GGA-PBEsol run on orthorhombic LiSr₂Ge₃ (space group #58), neutral Ge vacancy (V(Ge)) (4-fold site), 48-atom cell, from the pure elements finished: formation enthalpy = 1.71 eV
r2SCAN meta-GGA run on Zr2CS MAX phase (space group P63/mmc), (11-20) surface, 5.1 Å film (remark: doubtful: it includes the strain energy of another functional's geometry) finished: γ_surf = 2.30 J/m²
GGA-PBEsol run on tetragonal ScGaAlN₃ (space group #107), substitutional Hg on the Al site (Hg(Al)), under -2% of biaxial strain in the (001) plane, 1 in 5 finished: energy of substitution = 6.82 eV
HSE06 hybrid DFT run on trigonal ordered Mg₀.₂₅Cd₀.₂₅Zn₀.₅O (space group #156) finished: computed E_g = 2.00 eV